DFT results

- Sn-O bond breaking by acid hydrolysis (H₃O⁺, aqueous) in the Sn(OH)₃-OSn(OH)₃ cluster model of SnO₂, 4 further explicit waters, etchant at 1 mol/L, hydrolysis: B3LYP-D4/C-PCM (remark: this method missed its lab check; the metal has fewer neighbors than in many solids, so may react far more easily than its film; the metal may hold too few waters; ωB97M-V's barriers on metals are below measured ones; forms with a further bridge, which can be much lower, were left out) increase in Gibbs energy at 25 °C across the pair of points setting the barrier in ωB97M-V 45.8 kJ mol⁻¹
- Cu (space group Fm-3m, No. 225), S substitutional (S_Cu): LAK + defect scattering theory residual resistivity per atomic percent in the dilute limit 9.30 μΩ cm per at.%
- anatase phase of TiO₂, (100) film at +3% biaxial strain, space group Imma, the ideal anatase cell's axes: LDA (remark: not checked against measurements) cell parameter a 3.652 Å, lattice constant b 3.855 Å, c lattice parameter 9.745 Å, formula-unit volume 34.29 Å^3
- HCOOH/(2×1)-O/Mo(110) with half a monolayer of threefold-site O, coverage 0.89 per nm², reacted: split into CHO2 (on Mo) and H (on O), 1 O-H bond opened: r2SCAN+rVV10 (remark: not checked against measurements; other products may be lower) energy change on reactive adsorption of the gas-phase molecule (negative if exothermic) -1.60 eV
- W₅Si₃ (space group I4/mcm, No. 140), Si on W's site paired with one W vacancy: PBEsol + transition-state theory with r2SCAN vibrations (remark: the same calculation in r2SCAN missed its lab check on diffusion in compounds; a lower path may exist; an unusually large prefactor, for which the harmonic approximation is untested) lg D of the migrating defect in the [001] direction (c axis), D in cm² s⁻¹, 300 °C -26.4
- amorphous oxide with a metal composition of In:Ga:Zn = 2:3:1, O atom (bonded to 1 In and 2 Ga; 3.84 Å from the defect) at interstitial H (charge +1; as a hydroxyl; nearest metals Ga at 2.4 Å, In at 2.4 Å, Zn at 2.5 Å, Ga at 2.6 Å and Ga at 2.9 Å): r2SCAN (remark: not checked against measurements; a learned potential made the glass; without the cell's charged background, about 0.2 eV higher per unit of positive charge; with the core hole its sign may differ) O 1s XPS binding energy shift (initial-state approximation) referenced to the mean of all O sites in the defect-free film 0.45 eV, O 1s BE shift (initial state only, same atom, defective minus pristine) 0.38 eV
- a-SiO₂ with an OH site density of 4.1 sites/nm², reaction Ru(acac)2(CO)2 → Ru(acac)2(CO)* + CO (Ru(acac)2(CO)2 = bis(acetylacetonato)dicarbonylruthenium) at a full inhibitor layer of acetic acid (bound by AcOH + OH* → C2H3O2* + H2O; 3.4 per nm²), 1.45 nm² cell, gas at 10 Pa: transition-state theory on optB88-vdW//r2SCAN+rVV10 (remark: not checked against measurements; an unconfirmed saddle; crowded by its periodic images; one patch of a glass that a learned potential made; the slab has a lower form; with estimated vibrations) Arrhenius Ea of the reaction from the adsorbed state at 250 °C 2.10 eV, decadic logarithm of the rate coefficient in s⁻¹ for reaction out of the adsorbed state at 250 °C -9.2
- NH adsorbed on bare Ir(111), coverage 0.98 per nm², intact: RPBE (remark: the same calculation in r2SCAN+rVV10 missed its lab check) E_slab+ads − E_slab − E_ads,free -4.05 eV
- elementary step *SiI₂OC(CH₃)(CHC(CH₃)(O)) → *acac + *SiI₂ over RuSi(110) (CsCl-type, Ru/Si-terminated), acac: acetylacetonate: r2SCAN+rVV10//rev-vdW-DF2 (remark: not checked against measurements) surface reaction energy ΔE, each adsorbate in its own cell 1.01 eV
- amorphous Al2O3 with 7.2 OH per nm², reaction O-H* + WCl5 → O-WCl4* + HCl at a full inhibitor layer of (dimethylamino)trimethylsilane (bound by SiMe3(NMe2) + H* → SiC3H9* + C2H7N; 2.7 per nm²), 1.11 nm² cell, gas at 10 Pa: transition-state theory on HSE06-D3(BJ)//r2SCAN+rVV10 (remark: not checked against measurements; from a constrained structure, not a true saddle; one patch of a glass that a learned potential made; the slab has a lower form; with estimated vibrations) Arrhenius Ea of the reaction from the adsorbed state at 400 °C 1.39 eV, decadic logarithm of the rate coefficient in s⁻¹ for reaction out of the adsorbed state at 400 °C 2.0, common logarithm of the rate coefficient for the reverse process (per second) at 400 °C 8.8, decadic logarithm of the reaction probability per incident molecule at 400 °C -9.2
- reduced-density amorphous InGaZnO₄ (ρ = 4.75 g cm⁻³), O atom (neighbours Zn at 1.86 Å (which has 3 O), Ga at 1.93 Å (4 O), Ga at 1.98 Å (5 O); 3.73 Å from the defect) at an O vacancy (charge +2; the missing O was bonded to 2 In and 1 Zn; nearest metals In at 2.5 Å, Zn at 2.6 Å, In at 2.7 Å, Ga at 3.3 Å and Ga at 3.6 Å): r2SCAN (remark: such values missed their lab check; a learned potential made the glass; the structure isn't a minimum in HSE06; includes a lasting rearrangement of the glass) ¹⁷O quadrupolar coupling constant C_Q 4.67 MHz, quadrupolar asymmetry parameter ηQ 0.29
- bare NiSi(010), in the setting Pnma, whose b is the shortest axis, O atom (bonded to C; one of 4 alike) of intact adsorbed W(CO)6, coverage 0.89 per nm²: r2SCAN ΔSCF on r2SCAN+rVV10 geometries (remark: its lab check passed, but had no case like this; the thin slab distorts; the surface is metastable, as it has a lower form; a bond of the surface opens) O 1s BE (vs. EF, one-point calibration to experiment) 532.36 eV